When the (10-11) surface plane of hexagonal SmH$_3$ (P-3c1) (top layer 2 H, then H and Sm) is calculated with DFT-r2SCAN, the surface energy is 1.1 J/m2.
We ran r2SCAN+rVV10 on the (0 1 0) surface plane of K(NH$_3$)$_2$NH$_2$ (C222$_1$) (top layer 2 H, then 2 N) and found that its surface energy is 0.2 J/m2.
When the (1 0 -1) surface plane of Ca-Ni-Ag compound Ca$_3$NiAg (P2$_1$/m) (top layer CaAg, then Ca) is calculated with DFT-r2SCAN, the surface energy is 0.6 J/m2.
We ran DFT-r2SCAN on the (1 0 3) surface plane of Mn-Ni-Al compound MnNi$_2$Al$_3$ (P4/mmm) (top layer MnNi$_2$Al$_3$, then MnNi$_2$Al$_3$) and found that its surface energy is 1.7 J/m2.
We ran DFT-r2SCAN on the (010) surface of Li8Bi2PdO10 (C2/m) (ending in Li8Bi2PdO10 over Li8Bi2PdO10) and found that its surface energy is 0.7 J/m2.
When the (1 0 0) surface plane of Rh$_3$Te$_2$ (rhodium telluride) (Cmcm) (top layer Rh$_3$Te$_2$, then Rh$_3$Te$_2$) is calculated with DFT-r2SCAN, the surface energy is 0.8 J/m2.
We ran DFT-r2SCAN on the (1 0 -1) surface plane of K$_4$Mo$_2$O$_6$S$_2$·3H$_2$O (C2/c) (top layer K, then S) and found that its surface energy is 0.2 J/m2.
We ran DFT-r2SCAN on the (1 0 0) surface plane of melilite-type Ca$_2$BeSi$_2$O$_7$ (top layer CaO, then SiO) and found that its surface energy is 1.5 J/m2.
When the (1 0 0) surface plane of Zr$_5$BN$_4$ (I4/m) (top layer half a layer of ZrB, then ZrN) is calculated with DFT-r2SCAN, the surface energy is 2.1 J/m2.
When the (111) surface of Ag2PO4 (Fddd) (ending in Ag over O) is calculated with DFT-r2SCAN, the surface energy is 0.4 J/m2.
When the (1 0 1) surface plane of BaCrF$_4$ (barium chromium fluoride) (I4/mcm) (top layer half a layer of Cr, then F) is calculated with r2SCAN+U, the surface energy is 0.6 J/m2.
When the (01-12) surface plane of delafossite LuAgO$_2$ (top layer O, then LuAg) is calculated with DFT-r2SCAN, the surface energy is 0.8 J/m2.
When the (1 -1 0) surface plane of LaBN$_2$ (P-1) (top layer half a layer of N, then B) is calculated with DFT-r2SCAN, the surface energy is 1.1 J/m2.
We ran DFT-r2SCAN on the (20-25) surface plane of Ca$_2$Pt$_3$O$_8$ (calcium platinum oxide) (R-3m) (top layer Ca, then O) and found that its surface energy is 1.5 J/m2.
We ran r2SCAN+rVV10 on the (0 0 1) surface plane of RbNaS (rubidium sodium sulfide) (P4/nmm) (top layer Rb, then S) and found that its surface energy is 0.3 J/m2.
We ran DFT-r2SCAN on the (0 0 1) surface plane of La$_2$SiO$_4$Se (Pbcm) (top layer half a layer of LaSe, then O) and found that its surface energy is 0.9 J/m2.
When the (10-12) surface plane of NiMn(SeO$_4$)$_2$ (P-3m1) (top layer O, then 2 O) is calculated with r2SCAN+U, the surface energy is 0.3 J/m2.
We ran DFT-r2SCAN on the (10-10) surface of DyCo(CN)6 (P63/mmc) (ending in 2 N over Dy) and found that its surface energy is 0.7 J/m2.
When the (001) surface of La7GaBi2N2 (I4/mmm) (ending in La over Bi) is calculated with r2SCAN+rVV10, the surface energy is 0.5 J/m2.
We ran DFT-r2SCAN on the (1-20) surface of Gd4Zr3O12 (P-1) (ending in O over O and 2 O) and found that its surface energy is 1.0 J/m2.
When the (0 1 0) surface plane of Ag$_2$W$_2$O$_7$ (silver tungsten oxide) (P-1) (top layer half a layer of O, then O) is calculated with DFT-r2SCAN, the surface energy is 0.3 J/m2.
When the (10-11) surface of CaIn2P2 (P63/mmc) (ending in half a plane of CaIn2 over In) is calculated with DFT-r2SCAN, the surface energy is 0.9 J/m2.
We ran r2SCAN+rVV10 on the (1 0 3) surface plane of Sr$_7$Bi$_3$O$_2$ (strontium bismuth oxide) (I4/mmm) (top layer half a layer of Bi, then Sr) and found that its surface energy is 0.6 J/m2.
When the (10-11) surface plane of Nb$_5$Si$_3$B (P6$_3$/mcm) (top layer half a layer of Nb$_2$B, then NbSi) is calculated with DFT-r2SCAN, the surface energy is 2.6 J/m2.
When the (10-11) surface plane of Hf$_3$NbC$_2$N$_2$ (R-3m) (top layer half a layer of Nb, then N) is calculated with DFT-r2SCAN, the surface energy is 3.0 J/m2.
When the (001) surface of TbWC2 (Pnma) (ending in C over W) is calculated with DFT-r2SCAN, the surface energy is 1.8 J/m2.
We ran r2SCAN+rVV10 on the (0 0 1) surface plane of La$_4$GeSb$_2$Se (P2/m) (top layer half a layer of GeSe, then 2 La) and found that its surface energy is 1.4 J/m2.
We ran DFT-r2SCAN on the (10-10) surface plane of Zr$_6$RuTe$_2$ (zirconium ruthenium telluride) (P-62m) (top layer Zr, then Te) and found that its surface energy is 1.2 J/m2.
We ran DFT-r2SCAN on the (010) surface of Gd3Ir (Pnma) (ending in Gd over GdIr) and found that its surface energy is 0.9 J/m2.
We ran r2SCAN+rVV10 on the (10-10) surface plane of La$_2$Al$_2$I (lanthanum aluminum iodide) (P6$_3$/mmc) (top layer Al$_2$I, then 4 La) and found that its surface energy is 1.1 J/m2.
When the (1 0 -1) surface plane of SrMgP$_3$O$_2$N$_5$ (P2$_1$/c) (top layer P, then 2 N, O, SrMgN, P$_2$O, 2 N, 2 N, P$_2$O, SrMgN, O, 2 N, P, P, 2 N, O, SrMgN and P$_2$O) is calculated with DFT-r2SCAN, the surface energy is 1.9 J/m2.
When the (1 0 0) surface plane of YTi$_4$N$_6$ (yttrium titanium nitride) (Cmcm) (top layer YTi$_4$N$_6$, then YTi$_4$N$_6$) is calculated with DFT-r2SCAN, the surface energy is 2.4 J/m2.